First-principles data

r2SCAN gives Heusler Ru$_{2}$TiAl a shear modulus of 98 GPa and a modulus of elasticity in tension of 256 GPa.
r2SCAN+D4 predicts that trigonal ZrPo$_{2}$ (#164) has a shear modulus of 16 GPa and a modulus of elasticity in tension of 39 GPa.
r2SCAN+rVV10 predicts that CaLu2ZrTe6 (C2/m) has a shear modulus of 22 GPa and a modulus of elasticity in tension of 53 GPa.
r2SCAN predicts that orthorhombic NiOsIr (#44) has a shear modulus of 194 GPa and a modulus of elasticity in tension of 491 GPa.
PBEsol predicts that CdSnAs2 (Pbam) has a shear modulus of 16 GPa and a modulus of elasticity in tension of 38 GPa. Experimentally, CdSnAs2 (I-42d) has a Young's modulus of 75.3 GPa.
r2SCAN gives trigonal YSGG (#157) a shear modulus of 81 GPa and a modulus of elasticity in tension of 210 GPa. In the lab, Y3Sc2Ga3O12 (garnet, Ia-3d) shows a Young's modulus of 218 GPa (single crystal, Nd,Cr-doped laser crystal).
r2SCAN predicts that orthorhombic Ni$_{3}$Sn (#59) has a shear modulus of 67 GPa and a modulus of elasticity in tension of 179 GPa.
r2SCAN predicts that Cu2Ga (R3m) has a shear modulus of 68 GPa and a modulus of elasticity in tension of 176 GPa.